Computed values

rev-vdW-DF2 gives H2 on C/Mo(321) at an C precoverage of 7.2 atoms/nm² (1.11 nm² surface supercell) (remark: the surface itself rearranges) a Bader net charge Q_ads of -0.09 e, an adsorbate-induced work function change of -0.06 eV and a highest harmonic wavenumber of the adsorbate of 2946 cm-1.

r2SCAN+rVV10 predicts that Hf(NEt2)4 adsorbed on Ru(0001), with a quarter layer of O in hcp hollows (2×2) (coverage 0.57 per nm², intact) has a sum of the net atomic Bader charges over the adsorbate of 0.58 e and a work function shift upon adsorption of -1.15 eV.

r2SCAN+rVV10 gives Si(NCO)4 adsorbate on the (101) surface of α-cristobalite SiO2 with a single silanol coverage of 4.9 per nm² (molecular adsorption, coverage 0.61 nm⁻²) a sum of the net atomic Bader charges over the adsorbate of 0.02 e and an E_vac(after adsorption) − E_vac(before adsorption) of -0.31 eV.